Simulation summary

| formula | space group | case | functional | remark | result |
|---|---|---|---|---|---|
| La6CoPb2 | Fm-3m | - | r2SCAN | - | G-modulus 21 GPa; Young's modulus 54 GPa |
| BaIrGa6 | P4/mmm | (112) surface | r2SCAN | - | workfunction 3.9 eV |
| cubic Ta(110)/orthorhombic CaZrO3(001) | - | - | r²SCAN+rVV10 | - | minimum distance across the interface d_min 1.96 angstrom; interfacial dipole energy 1.98 eV |
| In(101) on β-gallia-structured Ga2O3(010) | - | - | r²SCAN+rVV10 | this method failed a lab check: a work of adhesion's change between two substrates | W_sep 1.28 J/m²; work of adhesion W_ad (at most 2γ_metal) 1.03 J/m²; Young contact angle θ_Y 0 ° |